Computed values

compound & system & theory & remark & isotropic ²⁷Al HFCC [MHz] & ²⁷Al dipolar hyperfine coupling b (A∥ = a_iso + 2b) [MHz] \\
\hline
wurtzite AlN & Pt replacing Al (Pt_Al), charge -1, spin 1, about Cs symmetry, nucleus: Al with 4 N at 1.85 to 1.91 Å, 3.03 Å from the atom with the most spin & HSE06 hybrid DFT & the isotropic part lacks core polarization & -3.94 & 0.54 \\
corundum (Al2O3) & C–C complex (C_O–C_O), charge +1, spin 1/2, about C1 symmetry, nucleus: Al with 5 O at 1.86 to 1.98 Å and 1 C at 2.04 Å, 2.04 Å from the atom with the most spin & r²SCAN on HSE06 geometries & the isotropic part lacks core polarization & 67.2 & 5.29 \\